Formula & System & Functional & Remark & Bond dissociation energy at 0 K [eV] \\
\hline
the gas-phase dissociation NEt3 → CH3CH2N(CH2)CH2CH3 + CH3 & parent molecule: triethylamine & ωB97M-V//ωB97X-D3(BJ) & not checked against measurements & 3.36 \\
gas-phase dissociation MoCpH(CO)2 → MoCpH(CO) + CO & - & PBE0-D3(BJ)//ωB97X-D3(BJ) & not checked against measurements; a ground state's spin is unsure & 2.25 \\
the gas-phase dissociation SnMeBr → SnBr + CH3 & - & ωB97M-V//ωB97X-D3(BJ) & not checked against measurements & 2.34 \\
the gas-phase dissociation ZrCl2(OEt) → ZrCl2 + OEt & - & B2GP-PLYP-D3(BJ)//ωB97X-D3(BJ) & not checked against measurements; a structure keeps a stray imaginary mode & 5.38 \\
RuOF₂ + F channel of gas-phase RuOF₃ dissociation & - & CCSD(T)//ωB97X-D3(BJ) & not checked against measurements; some of this molecule's thresholds have a large triples correction & 2.88 \\
gas-phase dissociation WO2(OMe)2 → WO2(OMe) + OCH3 & - & B2GP-PLYP-D3(BJ)//ωB97X-D3(BJ) & not checked against measurements & 4.74 \\
gas-phase dissociation MoCl3(NEtMe) → MoCl2(NEtMe) + Cl & - & PBE0-D3(BJ)//ωB97X-D3(BJ) & not checked against measurements & 3.44 \\
CH₂I + F channel of gas-phase CH₂FI dissociation & - & ωB97M-V//ωB97X-D3(BJ) & not checked against measurements & 4.63 \\
gas-phase dissociation Zr(NEtMe) → Zr + NEtMe & - & r²SCAN-D4//ωB97X-D3(BJ) & not checked against measurements; a ground state's spin is unsure; an atom's spin-orbit lowering may be too small & 3.38 \\
NiF + Cl channel of gas-phase NiFCl dissociation & - & ωB97M-V//ωB97X-D3(BJ) & not checked against measurements & 4.13 \\
gas-phase dissociation Mn(MeCp)(CO)2 → Mn(CO)2 + MeCp & - & PBE0-D3(BJ)//ωB97X-D3(BJ) & not checked against measurements; a ground state's spin is unsure & 3.31 \\
SnF₂ + I channel of gas-phase SnF₂I dissociation & - & r²SCAN-D4//ωB97X-D3(BJ) & not checked against measurements & 0.75 \\
gas-phase dissociation InMePh → InMe + Ph & - & ωB97M-V//ωB97X-D3(BJ) & not checked against measurements & 1.55 \\
gas-phase dissociation GeCl2(NEt2) → GeCl2 + NEt2 & - & ωB97M-V//ωB97X-D3(BJ) & not checked against measurements & 1.13 \\
the gas-phase dissociation RuFCl → RuCl + F & - & ωB97M-V//ωB97X-D3(BJ) & not checked against measurements & 4.72 \\
the gas-phase dissociation Al(NH2)2 → Al(NH2) + NH2 & - & PBE0-D3(BJ)//ωB97X-D3(BJ) & not checked against measurements & 2.67 \\
YCl₂ + I channel of gas-phase YCl₂I dissociation & - & ωB97M-V//ωB97X-D3(BJ) & not checked against measurements & 3.81 \\
C₂H₅ + F channel of gas-phase C₂H₅F dissociation & parent molecule: fluoroethane & B2GP-PLYP-D3(BJ)//ωB97X-D3(BJ) & not checked against measurements & 4.73 \\
bond scission in a free GaH₃(PH₃) molecule to form GaH₃ and PH₃ & - & CCSD(T)//ωB97X-D3(BJ) & not checked against measurements & 0.46 \\
ZrF(OH)₂ + F channel of gas-phase ZrF₂(OH)₂ dissociation & - & PBE0-D3(BJ)//ωB97X-D3(BJ) & not checked against measurements & 6.56 \\
gas-phase dissociation MgCl(NHtBu) → Mg(NHtBu) + Cl & - & PBE0-D3(BJ)//ωB97X-D3(BJ) & not checked against measurements & 4.75 \\
the gas-phase dissociation PCl2(NEtMe) → PCl(NEtMe) + Cl & - & ωB97M-V//ωB97X-D3(BJ) & not checked against measurements & 3.57 \\
the gas-phase dissociation V(OiPr)2 → V(OiPr) + OiPr & - & ωB97M-V//ωB97X-D3(BJ) & not checked against measurements & 4.81 \\
bond scission in a free RuH₂(CO)₄ molecule to form RuH₂(CO)₃ and CO & - & r²SCAN-D4//ωB97X-D3(BJ) & not checked against measurements & 1.71 \\
Al(AsH₃) + H channel of gas-phase AlH(AsH₃) dissociation & - & r²SCAN-D4//ωB97X-D3(BJ) & not checked against measurements; the neutral has a lower form & 2.84 \\
GeH(OH₂) + H channel of gas-phase GeH₂(OH₂) dissociation & - & r²SCAN-D4//ωB97X-D3(BJ) & not checked against measurements & 2.92 \\
gas-phase dissociation CuCl(vtms) → CuCl + SiMe3(vinyl) & vtms: vinyltrimethylsilane & PBE0-D3(BJ)//ωB97X-D3(BJ) & not checked against measurements & 1.88 \\
gas-phase dissociation Ru(CO)3(NCMe) → Ru(CO)2(NCMe) + CO & NCMe: acetonitrile & r²SCAN-D4//ωB97X-D3(BJ) & not checked against measurements & 1.92 \\
the gas-phase dissociation MoCl2(NCMe)2 → MoCl2(NCMe) + MeCN & NCMe: acetonitrile & B2GP-PLYP-D3(BJ)//ωB97X-D3(BJ) & not checked against measurements & 0.64 \\
gas-phase dissociation InCpMe → InMe + Cp & - & CCSD(T)//ωB97X-D3(BJ) & not checked against measurements & 1.19 \\
gas-phase dissociation Ir(cod) → Ir + cod & cod: 1,5-cyclooctadiene & ωB97M-V//ωB97X-D3(BJ) & not checked against measurements; far from the other functionals; includes a large, rough spin-orbit shift & 2.99 \\
gas-phase dissociation ZnMe(GeH3) → Zn(GeH3) + CH3 & - & PBE0-D3(BJ)//ωB97X-D3(BJ) & not checked against measurements & 2.88 \\